DFT results

Within r2SCAN, triclinic AlBrCl₅Ti (space group No. 1) is found to have a magnetization M of 0.12 μB per atom.